Computed values

MgTe (Fm-3m) (+0.5% biaxial strain in the (001) plane) was studied in PBEsol on HSE06 bands + SOC, where its mean mobility of electrons over crystal directions at 300 K equals 205.7 cm² V⁻¹ s⁻¹, its 300 K electron mobility averaged within the strain plane equals 224.8 cm² V⁻¹ s⁻¹, its electron mobility μe normal to the strain plane at 300 K equals 167.3 cm² V⁻¹ s⁻¹, its directionally averaged hole mobility at 300 K equals 33.63 cm² V⁻¹ s⁻¹, its μh (strain-plane average, 300 K) equals 34.18 cm² V⁻¹ s⁻¹ and its out-of-plane hole mobility at 300 K (normal to the strain plane) equals 32.52 cm² V⁻¹ s⁻¹.
ordered Ge0.25Si0.75 (P-4m2, no. 115) (sheared by +1.5% between the [100] and [001] axes) was studied in PBEsol on HSE06 bands + SOC (remark: doubtful), where its mean mobility of electrons over crystal directions at 300 K equals 1886 cm² V⁻¹ s⁻¹ and its directionally averaged hole mobility at 300 K equals 1709 cm² V⁻¹ s⁻¹.
Within PBEsol on HSE06 bands + SOC, ordered Sc0.5Al0.5N (R3m, no. 160) (biaxially strained by -3% in the (11-20) plane) is found to have a mean mobility of electrons over crystal directions at 300 K of 59.44 cm² V⁻¹ s⁻¹, a 300 K electron mobility averaged within the strain plane of 51.51 cm² V⁻¹ s⁻¹ and an electron mobility μe normal to the strain plane at 300 K of 75.30 cm² V⁻¹ s⁻¹.
SnInPSe (P3m1, no. 156) was studied in PBEsol on HSE06 bands + SOC, where its mean mobility of electrons over crystal directions at 300 K equals 2672 cm² V⁻¹ s⁻¹, its electron mobility in the ab plane at 300 K equals 2177 cm² V⁻¹ s⁻¹, its μn (∥ c, T = 300 K) equals 3662 cm² V⁻¹ s⁻¹, its directionally averaged hole mobility at 300 K equals 311.6 cm² V⁻¹ s⁻¹, its hole mobility perpendicular to the c axis at 300 K equals 89.36 cm² V⁻¹ s⁻¹ and its hole mobility parallel to c at T = 300 K equals 755.9 cm² V⁻¹ s⁻¹.
zinc-blende MgSe (F-43m) (+1.2% biaxial strain in the (111) plane) was studied in PBEsol on HSE06 bands + SOC, where its mean mobility of electrons over crystal directions at 300 K equals 312.5 cm² V⁻¹ s⁻¹, its 300 K electron mobility averaged within the strain plane equals 316.4 cm² V⁻¹ s⁻¹, its electron mobility μe normal to the strain plane at 300 K equals 304.7 cm² V⁻¹ s⁻¹, its directionally averaged hole mobility at 300 K equals 21.13 cm² V⁻¹ s⁻¹, its μh (strain-plane average, 300 K) equals 11.80 cm² V⁻¹ s⁻¹ and its out-of-plane hole mobility at 300 K (normal to the strain plane) equals 39.79 cm² V⁻¹ s⁻¹.
ordered Sc0.75Ga0.25N (Pmmm, no. 47) was studied in PBEsol on HSE06 bands + SOC, where its mean mobility of electrons over crystal directions at 300 K equals 307.8 cm² V⁻¹ s⁻¹, its 300 K electron mobility averaged within the strain plane equals 420.4 cm² V⁻¹ s⁻¹, its electron mobility μe normal to the strain plane at 300 K equals 82.77 cm² V⁻¹ s⁻¹, its directionally averaged hole mobility at 300 K equals 167.4 cm² V⁻¹ s⁻¹, its μh (strain-plane average, 300 K) equals 205.4 cm² V⁻¹ s⁻¹ and its out-of-plane hole mobility at 300 K (normal to the strain plane) equals 91.49 cm² V⁻¹ s⁻¹.
Within PBEsol on HSE06 bands + SOC, GaSi2HS (P3m1, no. 156) (remark: doubtful) is found to have a mean mobility of electrons over crystal directions at 300 K of 437.4 cm² V⁻¹ s⁻¹ and an electron mobility in the ab plane at 300 K of 481.7 cm² V⁻¹ s⁻¹.
Within PBEsol on HSE06 bands + SOC, ordered Sc0.5Ga0.5N (P3m1, no. 156) (-1.5% strain applied along the [1-100] axis) is found to have a mean mobility of electrons over crystal directions at 300 K of 836.7 cm² V⁻¹ s⁻¹, an electron mobility μe in the loading direction at T = 300 K of 1009 cm² V⁻¹ s⁻¹, a mean transverse electron mobility (⊥ to the loading axis, 300 K) of 750.3 cm² V⁻¹ s⁻¹, a directionally averaged hole mobility at 300 K of 13.56 cm² V⁻¹ s⁻¹, a 300 K mobility of holes in the loading direction of 25.68 cm² V⁻¹ s⁻¹ and a μp (⊥ stress, avg., 300 K) of 7.505 cm² V⁻¹ s⁻¹.
Within PBEsol on HSE06 bands + SOC, ordered Sc0.25Al0.75N (Amm2, no. 38) (at 8 GPa) is found to have a mean mobility of electrons over crystal directions at 300 K of 331.5 cm² V⁻¹ s⁻¹.
Within PBEsol on HSE06 bands + SOC, Li3N (Pm-3m, no. 221) (+2% strain applied along the [001] axis) is found to have a mean mobility of electrons over crystal directions at 300 K of 532.5 cm² V⁻¹ s⁻¹, an electron mobility μe in the loading direction at T = 300 K of 545.5 cm² V⁻¹ s⁻¹, a mean transverse electron mobility (⊥ to the loading axis, 300 K) of 526.0 cm² V⁻¹ s⁻¹, a directionally averaged hole mobility at 300 K of 28.46 cm² V⁻¹ s⁻¹, a 300 K mobility of holes in the loading direction of 30.12 cm² V⁻¹ s⁻¹ and a μp (⊥ stress, avg., 300 K) of 27.63 cm² V⁻¹ s⁻¹.
Within PBEsol on HSE06 bands + SOC, AlB2N3 (I-4m2) (+0.75% biaxial strain in the (110) plane) is found to have a mean mobility of electrons over crystal directions at 300 K of 629.2 cm² V⁻¹ s⁻¹, a 300 K electron mobility averaged within the strain plane of 733.2 cm² V⁻¹ s⁻¹, an electron mobility μe normal to the strain plane at 300 K of 421.0 cm² V⁻¹ s⁻¹, a directionally averaged hole mobility at 300 K of 98.92 cm² V⁻¹ s⁻¹, a μh (strain-plane average, 300 K) of 92.87 cm² V⁻¹ s⁻¹ and an out-of-plane hole mobility at 300 K (normal to the strain plane) of 111.0 cm² V⁻¹ s⁻¹.
PtS (P42/mmc, no. 131) was studied in PBEsol on HSE06 bands + SOC, where its mean mobility of electrons over crystal directions at 300 K equals 388.9 cm² V⁻¹ s⁻¹, its electron mobility in the ab plane at 300 K equals 265.7 cm² V⁻¹ s⁻¹ and its μn (∥ c, T = 300 K) equals 635.4 cm² V⁻¹ s⁻¹.
NbOsAs (F-43m, no. 216) was studied in PBEsol on HSE06 bands + SOC, where its mean mobility of electrons over crystal directions at 300 K equals 505.1 cm² V⁻¹ s⁻¹ and its directionally averaged hole mobility at 300 K equals 155.7 cm² V⁻¹ s⁻¹.
GeHfO4 (Cmmm) was studied in PBEsol on HSE06 bands + SOC, where its mean mobility of electrons over crystal directions at 300 K equals 209.8 cm² V⁻¹ s⁻¹.
ordered Sc0.5Ga0.25Al0.25N (P2/m, no. 10) (-1% strain applied along the [100] axis) was studied in PBEsol on HSE06 bands + SOC, where its mean mobility of electrons over crystal directions at 300 K equals 353.2 cm² V⁻¹ s⁻¹, its electron mobility μe in the loading direction at T = 300 K equals 261.9 cm² V⁻¹ s⁻¹, its mean transverse electron mobility (⊥ to the loading axis, 300 K) equals 398.9 cm² V⁻¹ s⁻¹, its directionally averaged hole mobility at 300 K equals 177.0 cm² V⁻¹ s⁻¹, its 300 K mobility of holes in the loading direction equals 354.7 cm² V⁻¹ s⁻¹ and its μp (⊥ stress, avg., 300 K) equals 88.19 cm² V⁻¹ s⁻¹.
Within PBEsol on HSE06 bands + SOC, AlB3N4 (P-43m, no. 215) (-0.5% strain applied along the [110] axis) is found to have a mean mobility of electrons over crystal directions at 300 K of 779.8 cm² V⁻¹ s⁻¹, an electron mobility μe in the loading direction at T = 300 K of 656.2 cm² V⁻¹ s⁻¹, a mean transverse electron mobility (⊥ to the loading axis, 300 K) of 841.6 cm² V⁻¹ s⁻¹, a directionally averaged hole mobility at 300 K of 166.1 cm² V⁻¹ s⁻¹, a 300 K mobility of holes in the loading direction of 239.1 cm² V⁻¹ s⁻¹ and a μp (⊥ stress, avg., 300 K) of 129.5 cm² V⁻¹ s⁻¹.